DFT results

1. NaCdAs (P4/nmm): r2SCAN+rVV10, averaged at 300 K mean hole effective mass mh* 0.38 m₀
2. Si17N21 (C2/m): r2SCAN, averaged at 300 K mean hole effective mass mh* 1.02 m₀
3. NaPSe2 (Pm): r2SCAN, averaged at 300 K mean hole effective mass mh* 0.39 m₀
4. InGa2AsP2 (Cm): r2SCAN+rVV10, averaged at 300 K mean hole effective mass mh* 0.37 m₀
5. lead(II) oxide (P4/nmm): r2SCAN, averaged at 300 K mean hole effective mass mh* 1.438 m₀
6. NaMg3SiAs (P4/nmm): a calculation of effective masses (r2SCAN on HSE06's structure, without spin-orbit coupling) mean hole effective mass mh* 0.50 m₀, electron DOS mass 0.61 m₀, smallest principal value of the conduction-band effective mass tensor 0.28 m₀, heaviest principal electron mass 3.96 m₀, vertical energy gap from the conduction band edge to the next band up 0.43 eV, hole DOS mass 2.54 m₀
7. CaIn2Te4 (Cccm): r2SCAN+rVV10, averaged at 300 K mean hole effective mass mh* 0.55 m₀
8. zinc titanium nitride (I-42d): r2SCAN, averaged at 300 K mean hole effective mass mh* 1.10 m₀
9. Si2(CN2)N2 (Aea2): r2SCAN, averaged at 300 K mean hole effective mass mh* 3.18 m₀
10. NaMgAs (Pnma): a calculation of effective masses (r2SCAN on HSE06's structure, without spin-orbit coupling) mean hole effective mass mh* 0.94 m₀, electron DOS mass 0.13 m₀, smallest principal value of the conduction-band effective mass tensor 0.14 m₀, heaviest principal electron mass 0.14 m₀, vertical energy gap from the conduction band edge to the next band up 0.89 eV, hole DOS mass 1.76 m₀
11. Na2SnTeO6 (R-3): a calculation of effective masses (r2SCAN on HSE06's structure, without spin-orbit coupling) mean hole effective mass mh* 3.05 m₀, electron DOS mass 0.47 m₀, smallest principal value of the conduction-band effective mass tensor 0.38 m₀, heaviest principal electron mass 0.53 m₀, vertical energy gap from the conduction band edge to the next band up 5.00 eV, hole DOS mass 5.78 m₀
12. Sb3AsO2S4 (P1): r2SCAN+D4, averaged at 300 K mean hole effective mass mh* 0.52 m₀
13. LiGe2Cl3 (P-3m1): r2SCAN+D4, averaged at 300 K mean hole effective mass mh* 0.59 m₀
14. Tl2FeGaSe4 (I-42m): r2SCAN+rVV10, averaged at 300 K mean hole effective mass mh* 1.12 m₀
15. Tl2CoFeO6 (R3): r2SCAN+U, averaged at 300 K mean hole effective mass mh* 2.56 m₀
16. InSbSi2Te6 (R3): r2SCAN+rVV10, averaged at 300 K mean hole effective mass mh* 0.77 m₀